crystal; symmetry; case; theory; result
RaAs2O6 (10-11) surface; P-31m; 7.0 Å thin film; BEEF-vdW; ionization energy 6.18 eV
Fr2TeS2 (110) surface; Cmc2_1; 12.8 Å thin film; r²SCAN; ionization energy 3.65 eV
LiTlCl4; C2/m; sheet, 1 layer; optB86b-vdW; electron affinity 5.71 eV
Pt4Co3NiGa4; P-1; -; PET-OMat-S (machine-learned potential); volume 13.7 Å³ per atom